Ag2Ga2LaMg in P-3m1 | PBEsol | formation enthalpy: -0.4 eV per atom
Au4NiPt3 in R-3m | r2SCAN | density: 18.70 g/cm3 | avg. NN distance r_NN: 2.817 angstrom | a-axis lattice constant: 5.634 angstrom | cell length c: 13.87 angstrom | average distance between Pt and its 12 nearest neighbours: 2.822 angstrom | average distance between Ni and its 12 nearest neighbours: 2.822 angstrom
LiSScSe in R3m | HSE06 | formation enthalpy: -1.9 eV per atom
ordered Ta0.5Nb0.5Pd in P4/mmm | PBEsol | density of electronic states g(E) within roughly 0.4 eV on either side of the Fermi level: 0.720 states/eV per atom | max. Γ phonon freq. (computed cell): 231.8 cm⁻¹ | mixing enthalpy with respect to P4/mmm NbPd and P4/mmm TaPd: -3.468 meV per atom
Al3N2P in P3m1, +4.5% shear strain between [0001] and [11-20] | r2SCAN-L | density of electronic states g(E) within roughly 0.4 eV on either side of the Fermi level: 0.036 states/eV per atom | elastic strain energy: 5.568 meV per atom | shearing stress (τ): 3.001 GPa
Al2GaSb3 in P3m1, at 4 GPa | r2SCAN | lowest zone-center optical phonon frequency (negative if imaginary): 38.13 cm⁻¹ | mean phonon thermal conductivity κ_ph at a temperature of 300 K: 39.89 W/m-K | basal-plane (⊥ c) lattice thermal conductivity at T = 300 K: 41.09 W/m-K | κ_L,c(300 K): 37.51 W/m-K | lattice thermal conductivity (κ_xx + κ_yy + κ_zz)/3 at 300 K with one isotope per element: 40.84 W/m-K
gahnite (zinc aluminate), -2.25% uniaxial strain along [111], other dimensions held | PBEsol | calculated direct gap E_g,dir: 4.020 eV
Cd4HgSeTe4 in I-4, -1.2% uniaxial strain along [110] | HSE06 | calculated direct gap E_g,dir: 1.111 eV | elastic strain energy: 0.528 meV per atom | axial stress under uniaxial loading (tensile positive): -0.409 GPa
Sn3GeS2Se6 in P3m1, -1.2% uniaxial strain along [1-100] | r2SCAN+D3(BJ)-ATM | elastic strain energy: 1.216 meV per atom | axial stress under uniaxial loading (tensile positive): -1.310 GPa
AlRu4Sn3 in Im-3m | LDA (remark: doubtful: it includes the strain energy of another functional's geometry) | formation enthalpy: -0.2 eV per atom
SeTe5Zr3 in P3m1, -0.8% biaxial strain in the (0001) plane | mBEEF | density of electronic states g(E) within roughly 0.2 eV on either side of the Fermi level: 0.221 states/eV per atom
HfN2V in P-6, on the lattice of NbVN2 | r2SCAN | density of electronic states g(E) within roughly 0.4 eV on either side of the Fermi level: 0.594 states/eV per atom